Formula; Case; Functional; Remark; Result
amorphous In-Ga-Zn oxide (In:Ga:Zn = 1:3:6); "Ga atom (neighbours O at 1.85, 1.87 and 1.88 Å; H at 1.64 Å; nearest metal Zn at 3.07 Å; 1.64 Å from the defect) at an O vacancy holding one H (charge +1; as H on metal; the missing O was bonded to 1 Ga and 3 Zn; nearest metals Ga at 1.8 Å, Zn at 2.0 Å, Zn at 2.3 Å, Zn at 2.8 Å and Ga at 3.4 Å)"; LAK on r2SCAN geometries; "such values missed their lab check; a learned potential made the glass"; "⁷¹Ga quadrupolar coupling constant C_Q -12.2 MHz; asymmetry parameter of the nuclear quadrupole interaction 0.49"
alpha-alumina; C–Mg complex (CAl–MgAl), charge +2, spin 1, about C1 symmetry, nucleus: O with 2 Al at 1.85 to 1.90 Å and 1 Mg at 1.97 Å, with the most spin; hybrid DFT (HSE06); -; local p-channel spin population (PAW-sphere projection) 0.662 electrons
Ru(0001), with a quarter layer of O in hcp hollows (2×2); "band of the bend of CH bonded to two C and Pt (the 2nd highest in wavenumber of 5 such; one mode per cell) at the reacting site after the step Pt(MeCp)Me3 → C9H15Pt* + H* (Pt(MeCp)Me3 dissociates at a C-H bond of the ring's methyl), cell area 1.0 nm²"; rev-vdW-DF2; "such values missed their lab check in r2SCAN+rVV10; the product may have lower forms"; harmonic frequency ω 1216 1/cm
reaction Al(Me-amd)(C2H5)2* → Al(Me-amd)(C2H5)* + C2H5* on Al/Cu-terminated η2-CuAl(001) (axes b < c < a); Me-amd: N,N'-dimethylacetamidinate; RPBE//rev-vdW-DF2; this method puts whole depositions too far uphill; reaction energy with each species adsorbed separately -1.05 eV